Simulation summary

the gas-phase reaction SeH(NiPr2) → SeH + NiPr2 was studied in PBE0-D3(BJ), where its Se-N distance to the leaving ligand in the reactant equals 1.828 Å, its total Wiberg-Mayer bond order to the leaving ligand equals 0.97, its relaxed force constant of the bond that breaks equals 302 N/m, its Bader charge on the leaving ligand in the reactant equals -0.33 e and its electronic dissociation energy to unrelaxed fragments equals 232 kJ/mol.
Within transition-state theory on rev-vdW-DF2//r2SCAN+rVV10, the reaction HfI4 → HfI3* + I* on amorphous Ta2O5 with 4.7×10¹⁴ OH/cm² (at a gas pressure of 10 Pa, in a 1.27 nm² simulation cell) (remark: this method missed its lab check on sticking probabilities; a lower path may exist; includes a surface proton's move; one patch of a glass that a learned potential made; the saddle covers only part of the step; the slab has a lower form; with estimated vibrations) is found to have a log10 of the rate constant of the reaction from the adsorbed state in s⁻¹ (250 °C) of 3.0.
The etch step (*Si)3Si• + HCl(g) → (*Si)3SiCl + H(g) (the dangling bond taking Cl from HCl) on Si(111) terminated with one F per outermost Si atom (lateral cell area of 1.15 nm²) was studied in transition-state theory on HSE06-D3(BJ)//r2SCAN+rVV10 with a CCSD(T) cluster correction (remark: this method missed its lab check on barriers; semilocal DFT tends to lower or remove radicals' barriers), where its log10 of the rate of crossing the barrier in s⁻¹ (from the gas at 1 Torr, per free site, 25 °C) equals -9.3, its log10 of the rate of crossing the barrier in s⁻¹ (from the gas at 1 Torr, per free site, 250 °C) equals -3.6, its log10 of the rate of crossing the barrier in s⁻¹ (from the gas at 1 Torr, per free site, 600 °C) equals -0.3, its log10 of the rate constant of crossing the barrier in s⁻¹ (from the adsorbed state, 25 °C) equals -3.5 and its log10 of the rate constant of crossing the barrier in s⁻¹ (from the adsorbed state, 250 °C) equals 3.4.
P randomly substituted for Si in tungsten disilicide (#139) (Si-site fraction 18%, overall site fraction 12.2/100) was studied in PBEsol, where its typical distance from P to the nearest P equals 2.69 Å, its typical distance from P to the nearest W equals 2.56 Å, its typical distance from P to the nearest Si equals 2.61 Å, its typical distance from W to the nearest W equals 3.16 Å, its typical distance from W to the nearest Si equals 2.59 Å and its typical distance from Si to the nearest Si equals 2.59 Å.
the reaction 4 CoAl(s) + Co(iPr-amd)2(g) → 4 AlN(s) + 5 Co(s) + 15/2 C(s) + 17/2 CH4(g) (iPr-amd: N,N'-diisopropylacetamidinate) was studied in optB88-vdW//rev-vdW-DF2 (remark: this method missed its lab check, putting depositions too far uphill), where its electronic reaction energy equals -12.96 eV, its reaction free energy with each gas at 1 bar (200 °C) equals -18.13 eV, its reaction free energy with each gas at 1 bar (300 °C) equals -19.04 eV and its reaction free energy with each gas at 1 bar (400 °C) equals -19.93 eV.
Within PBE0-D3(BJ)/SMD//B3LYP-D4, the aqueous cleavage of the Ga-N bond of Ga(OH)2(H2O)-NHGa(OH)2(H2O) (a cluster model of GaN) by F⁻ (3 further explicit waters, etchant at 1 mol/L, a path on which the metal first binds the new group) (remark: this method missed its lab check; the metal has fewer neighbors than in many solids, so may react far more easily than its film; the metal may hold too few waters; ωB97M-V's barriers on metals are below measured ones; forms with a further bridge, which can be much lower, were left out) is found to have a Gibbs energy barrier at 25 °C (largest rise from the reactants or any minimum reached first) of 54.1 kJ/mol and a log10 of the Eyring rate per bond in s⁻¹ (25 °C, 1 mol/L of etchant) of 3.3.
Tricarbonyl(2,3-dimethylbutadiene)ruthenium adsorbed on a full inhibitor layer of acetic acid (bound by AcOH + OH* → C2H3O2* + H2O; 0.7 per nm²) on methylated a-SiO2 slab modeling SiOCH, bearing 2.8 Si-CH3 groups and 1.4 OH groups per nm² (at a gas pressure of 10 Pa, in a 1.45 nm² simulation cell) was studied in transition-state theory on optB88-vdW//r2SCAN+rVV10 (remark: not checked against measurements; one patch of a glass that a learned potential made; the slab may have a lower form; with estimated vibrations), where its log10 of the equilibrium fractional coverage by the intact molecule, ignoring reactions (250 °C) equals -7.3.
Mo(HF)(NH)F5* on the Mo/N-terminated β-Mo2N(001) surface was studied in rev-vdW-DF2 (remark: this method missed its lab check; a bond is so stretched that an adsorbate may be little more than its pieces; some starts fell apart, so it may be short-lived), where its formation energy (against Mo(s), HF(g), NH3(g) and H2(g)) equals -5.16 eV.
Within ωB97M-V//ωB97X-D3(BJ), the reaction Pt(OAc)(g) → Pt(g) + OAc(g) (remark: not checked against measurements; a ground state's spin is unsure) is found to have a bond dissociation energy at 0 K of 3.07 eV.
Within ωB97M-V//ωB97X-D3(BJ), dissociative ionization of gaseous ZnCl2(AsH3) into ZnCl(AsH3) + Cl⁺ + 2 e⁻ by electron impact (remark: not checked against measurements) is found to have a thermochemical threshold energy at 0 K of 17.50 eV.
Within B3LYP-D4/C-PCM, the aqueous oxidation of the Si-As bond of SiH2(OH)-AsH2 (a cluster model of arsenic-doped silicon) by peracetic acid (3 extra explicit H2O, [etchant] = 1 M, multistep oxidation pathway) (remark: this method missed its lab check; B3LYP-D4 and ωB97M-V disagree, so the saddle may be misplaced) is found to have a Gibbs energy rise at 25 °C (between the two points that set ωB97M-V's barrier) of 57.2 kJ/mol.
*C2H5 + *O → *C2H4 + *OH on Mo(111) was studied in rev-vdW-DF2 (remark: not checked against measurements), where its reaction energy (each species adsorbed separately) equals 0.24 eV.
Within PBEsol, 1T-Nb2CS2 (r2SCAN-optimized geometry) (remark: without dispersion, so weakly bound layers or chains may lie too far apart) is found to have a product ρλ of resistivity and mean free path (constant mean free path, along a) of 14.1 ×10⁻¹⁶ Ω m², a product ρλ of resistivity and mean free path (constant mean free path, along c) of 287 ×10⁻¹⁶ Ω m² and a product ρλ of resistivity and mean free path (constant mean free path, from the conductivity's mean over directions) of 20.7 ×10⁻¹⁶ Ω m².
a Ga dangling bond back-bonded to three N atoms near the interface of Si3N4 on the polar faces of GaN (0.6 Å into the GaN from interface 1, the Ga face, (0001), of GaN against Si3N4, total charge 0, reaction: Ga• + H2 → Ga-H + H) was studied in HSE06 (remark: one path at one site in one model; the released atom ends up bonded, not free; an end point may not be fully relaxed; not checked against measurements), where its energy of the final state relative to the neutral dangling bond alone and H2 in the gas equals 1.19 eV and its reaction energy from separated reactants to separated products equals 1.05 eV.
Within r2SCAN on HSE06 geometries, a Sn_Hf center in baddeleyite-type hafnium oxide (charge -1, spin 1/2, about C1 symmetry, nucleus: Sn with 6 O at 2.06 to 2.37 Å, part of the defect and with the most spin) (remark: this charge is never the stable one) is found to have a net spin on the atom (in its Voronoi cell) of 0.396 electrons.
gaseous CH2OMe (name: methoxymethyl radical) was studied in ωB97M-V//ωB97X-D3(BJ) (remark: not checked against measurements), where its vertical ionization energy equals 7.60 eV, its adiabatic electron affinity (the anion is rearranged) equals 1.77 eV and its anion vertical detachment energy (the anion is rearranged) equals 1.72 eV.
Within r2SCAN, a Ga atom (with a share of the trapped electrons; neighbours O at 1.86, 1.88 and 1.90 Å; nearest metal In at 2.64 Å; 2.19 Å from the defect) at an O vacancy holding one H (charge -1; as H on metal; the missing O was bonded to 2 Ga and 1 Zn; nearest metals Ga at 2.0 Å, Ga at 2.2 Å, In at 2.6 Å, Zn at 2.6 Å and Ga at 3.3 Å) in underdense amorphous InGaZnO4 of density 5.24 g/cm³ (remark: not checked against measurements; a learned potential made the glass; it may ionize in a larger cell; metals trap two of the electrons, and in HSE06 such forms are almost never as stable as charge +1; without the cell's charged background, about 0.2 eV higher per unit of positive charge; with the core hole its sign may differ) is found to have an initial-state Ga 1s binding-energy shift (relative to its element's mean in the defect-free film) of 0.19 eV and an initial-state Ga 1s binding-energy shift (relative to the same atom without the defect) of -0.03 eV.
A Cu_Zn center in B4 zinc oxide (charge 0, spin 1/2, about Cs symmetry, nucleus: Zn with 4 O at 1.96 to 1.99 Å, 3.17 Å from the atom with the most spin) was studied in HSE06 (remark: its structure isn't quite that of the measured centre; the isotropic part lacks core polarization), where its principal ⁶⁷Zn hyperfine value (smallest in size) equals -0.83 MHz, its principal ⁶⁷Zn hyperfine value (middle in size) equals -1.11 MHz and its principal ⁶⁷Zn hyperfine value (largest in size) equals -1.80 MHz.
Within PBEsol ΔSCF on r2SCAN+rVV10 geometries, a surface Al atom (bonded to 6 Ru and 3 Al, and to C and Mo of the adsorbate; level with the adsorbate-free surface's top heavy atom; one of 2 alike) beside intact adsorbed Mo(CO)6 on clean RuAl(110) (areal coverage of 1.00 per square nanometer) (remark: its lab check passed, but had no case like this; at best metastable, as a reacted form is lower) is found to have a core-level Al 2p3/2 binding-energy shift (relative to the substrate's own line) of 0.51 eV.
Within CCSD(T)//ωB97X-D3(BJ), dissociative ionization of gaseous Co(O)H2 into CoH2 + O⁺ + 2 e⁻ by electron impact (remark: not checked against measurements; a large triples correction; spin-contaminated; a species has a lower, rearranged form; the neutral has a lower form) is found to have a thermochemical threshold energy at 0 K of 16.84 eV.
Within r2SCAN, hydrogen-occupied oxygen vacancy (one H) in a-In-Ga-Zn-O, metal atomic ratio In:Ga:Zn = 2:1:2 (charge state +1, H bonded to two Zn atoms (1.65 and 1.67 Å), closest O 2.63 Å away from H) (remark: a learned potential made the glass; this method's wavenumbers just missed their lab check) is found to have a highest harmonic wavenumber of H of 1704 cm-1 and a Bader charge of H of -0.43 e.
Within LAK + Boltzmann transport with a constant relaxation time, Sc3RhC4 (#71) (structure optimized with r2SCAN, axes chosen so that c > b > a) (remark: the same calculation in r2SCAN missed its lab check on Hall coefficients for a constant mean free path; the lattice has imaginary phonons at 295 K in one or more functionals; a component's sign depends on the scattering that is assumed; so anisotropic that a polycrystal's value can lie far from the mean) is found to have an ordinary weak-field Hall coefficient at 295 K (negative if electron-like) (field along a) of 0.302 ×10⁻¹⁰ m³/C, an ordinary weak-field Hall coefficient at 295 K (negative if electron-like) (field along b) of 5.47 ×10⁻¹⁰ m³/C, an ordinary weak-field Hall coefficient at 295 K (negative if electron-like) (field along c) of 3.15 ×10⁻¹⁰ m³/C and an ordinary weak-field Hall coefficient at 295 K (negative if electron-like) (averaged over directions) of 2.98 ×10⁻¹⁰ m³/C.
Within PBEsol on rescaled r2SCAN geometries, brittle cleavage parallel to the (310) crystallographic plane of iridium (#225) (cleaved between atomic layers spaced 0.61 Å apart) (remark: not checked against measurements) is found to have a relaxed work of separation (both faces together, in the 1×1 cell) of 7.07 J/m², a rigid work of separation (both faces together, unrelaxed) of 7.50 J/m² and a peak traction (in rigid separation, estimated at r2SCAN's peak opening) of 45.6 GPa.
The reaction C2H4(g) → C2H4* (addition to dangling bonds; one C atom bonds to each site) at two neighbouring top atoms (bare C and bare C) on otherwise H-saturated 4H-SiC(000-1) (0.98 nm² slab cell) was studied in rev-vdW-DF2//r2SCAN+rVV10 (remark: r2SCAN+rVV10 missed its lab check on barriers; a spin crossing wasn't calculated; its electronic state is in doubt), where its transition-state energy (relative to the separated reactants) equals -0.32 eV and its reverse barrier equals 3.41 eV.